Simulation summary

MoBr4(ads) → MoBr3(ads) + Br(ads) on Mo(110) at a Br precoverage of 5.3 nm⁻², surface cell area 1.12 nm² / harmonic transition-state theory on optB88-vdW//rev-vdW-DF2 (remark: the same calculation in rev-vdW-DF2 missed its lab check on clean surfaces' barriers; the barrier may be too high, as the path starts above the reactants' lowest state; no saddle, and the path may rise further) / log10 of the reactive sticking probability at 300 °C, assuming no blocking by the layer: 0.0
the reaction N2H4* → 2 NH2* on Ru(0001) precovered with 1.9 (Cp) per nm², 1.59 nm² cell / harmonic transition-state theory on rev-vdW-DF2 (remark: this method missed its lab check on clean surfaces' barriers; any barrier to entering the layer is left out) / log10 of the reactive sticking probability at 300 °C, assuming no blocking by the layer: 0.0